With r2SCAN+rVV10, we obtain for the reaction Zn-O + H2 → Zn-H + H-O of one molecule with one Zn-O bond in non-crystalline ZnSnO$_3$ (for one 2 Å Zn–O bond chosen for a low-energy transition state, attacked Zn bonded to 4 O, leaving O bonded to 1 Zn and 2 Sn at 102° and 117° to that bond) (remark: barely checked against measurements; a learned potential made the glass; other bonds change too; probably about 0.2 eV too low, to judge by coupled cluster on molecules; the search is unsure in glasses with a metal; reducing the cations instead may be far more favourable) an energy of the transition state with respect to the separated reactants (free molecule and glass) of 0.81 eV and an activation energy E$_a$ from the lowest-energy pre-reaction state at the bond of 0.26 eV.

With LAK on r2SCAN+rVV10 geometries, we obtain for heavily Cl-doped γ-InSe (R3m), [Cl] = 5.3×10²⁰ cm⁻³ (3.12% of Se sites) (bulk layered crystal, periodic array of neutral dopants, site bound to 3 In within the top half of its layer (z axis), at the pristine r2SCAN+rVV10 lattice, spin-orbit coupling not included) (remark: the same calculation in HSE06 missed its lab check; the sampled k-points may miss some valleys) an absorption-edge blueshift for the pristine host with as many added electrons and a uniform compensating background of 0.749 eV, an optical mass of the pristine host at the same free-electron density with compensating jellium of 0.352 m_0 and an unscreened plasma frequency of the undoped host with the same number of electrons in a jellium background of 1.44 eV.

Calculations on an F atom (in F5Mo; bonded to Mo) of the adsorbed product of the step MoF6 → MoF5* + F* on bare Cu(111) surface (areal coverage of 1.14 per square nanometer) with r2SCAN ΔSCF on r2SCAN+rVV10 geometries (remark: its lab check passed, but had no case like this; may be in another magnetic state; the product may have lower forms) yield a F 1s core-level binding energy relative to E$_F$ (calibrated against one experimental peak) of 682.86 eV.

Calculations on a surface Hf atom (bonded to 6 O, and to O of the adsorbate; 1.1 Å below the adsorbate-free surface's top heavy atom) beside intact adsorbed hexafluoroacetylacetone (enol) on bare monoclinic HfO2(001) (coverage 0.95 per nm²) with r2SCAN ΔSCF on r2SCAN+rVV10 geometries (remark: its lab check passed, but had no case like this; the surface is metastable, as it has a lower form; its calibration, in a metal, may not carry over; at best metastable, as a reacted form is lower; a bond of the surface opens; less sure for a transition metal in a compound) yield a Hf 4f7/2 core-level binding energy (CLBE, from the surface's pre-adsorption vacuum level, aligned to one measured peak) of 22.27 eV.

Calculations on a shorted capacitor of polar (Pca21) Hf0.5Zr0.5O2 (001) on Ti-ended TiN(111) and under Ta-ended TaN(111) (8 cation planes thick, ordered alloy, rock-salt TiN and rock-salt TaN strained to fit the film, abrupt single-domain model, polarization counted from cubic fluorite) with PBEsol on r2SCAN+rVV10 geometries (remark: not checked against measurements; an electrode reconstructed) yield a difference in electron barrier height averaged over both contacts (upward minus downward polarisation) of 0.66 eV and an energy per unit area for upward polarization relative to downward of -0.42 J/m^2.

With r2SCAN on r2SCAN+rVV10 geometries, we obtain for a C atom (in C8H20N2Si; bonded to 3 H and C; C-C 1.53 Å; one of 5 alike) of reacted SiH2(NHtBu)2 (split into C8H20N2Si (on O and Ru) and 2 × H (on Ru)) on Ru(0001)-(2×2) with 0.25 ML of O in hcp sites (areal coverage of 0.57 per square nanometer) (remark: other products may be lower) a Bader effective charge of carbon in the ground state of -0.06 e, a final-state Bader charge of C, including the core-hole charge of -1.11 e, an adsorbate Bader electron gain in the core-hole state (overstates charge transfer) of 0.32 and a CLS_max − CLS_min for C 1s over like atoms (initial state) of 0.68 eV.

Calculations on the reaction SiH2Cl2* → SiHCl2* + H* on Si-terminated TaSi2(10-12) precovered with 3.9 N(CH3)2 per nm² (1.53 nm² cell) with rev-vdW-DF2 (remark: this method missed its lab check on clean surfaces' barriers; the layer rearranges into a higher form than its reference, and a lower one may exist; getting through the layer probably has a higher barrier) yield an E$_{TS}$ relative to the gas-phase reactant of -0.16 eV.

Calculations on an NbOI2-type monolayer of NbOI2 (at -2% strain along the halogen-bridged axis with the other axis held, relaxed from a polar start) with r²SCAN (remark: not checked against measurements) yield a valence band edge E$_v$ relative to the vacuum above the top surface of -5.551 eV and a conduction-band minimum (CBM) measured from the upper-surface vacuum level of -4.343 eV.

With RPBE//rev-vdW-DF2, we obtain for the reaction Al(dmap)I2* → Al(dmap)I* + I* on Al/Ni-terminated NiAl(110) (dmap: 1-dimethylamino-2-propoxide) (remark: the barrier may be too low, as DFT didn't follow the whole path) an E$_{TS}$ relative to the gas-phase reactant of 0.24 eV.

Calculations on an extra Rh atom in silicon-rich hydrogenated amorphous silicon nitride (SiN:H) with 13% H (charge 0, mean over cells) with HSE06 on r2SCAN geometries (remark: not checked against measurements; the glass is a bond-switching model) yield a ΔE‡ for 10 Å migration from the lowest-energy site of 2.61 eV.

With PBEsol on r2SCAN geometries, we obtain for interstitial H (0.9 Å outside the electrode's outer plane; nearest its centre are H at 0.0 Å, Ti at 1.9 Å and Ti at 2.0 Å) in a stack of TiN(111)–monoclinic HfO$_2$(001)–TiN(111) sandwich structure (remark: atoms' shifts narrowly missed their lab check; one small model of the interface) a mean defect-induced chemical shift of the nitrogen 1s binding energy (initial state, 2 atoms at 2.7 Å from the defect centre) of 0.02 eV, an initial-state contribution to the defect-induced Hf 4f binding-energy shift of an atom 2.7 Å from the defect's center of 0.14 eV, an initial-state contribution to the defect-induced O 1s binding-energy shift of an atom 3.0 Å from the defect's center of -0.02 eV, an initial-state contribution to the defect-induced O 1s binding-energy shift of an atom 3.2 Å from the defect's center of 0.02 eV, an initial-state contribution to the defect-induced Ti 2p binding-energy shift of an atom 3.2 Å from the defect's center of 0.02 eV and an initial-state contribution to the defect-induced Ti 2p binding-energy shift of an atom 3.4 Å from the defect's center of 0.00 eV.

Calculations on atomic O on Si-terminated NiSi$_2$(111) with 15.6 Si per nm² preadsorbed (surface cell area 1.15 nm²) with rev-vdW-DF2 yield a shortest O-Si distance (adsorbate O, surface Si) of 1.65 Å.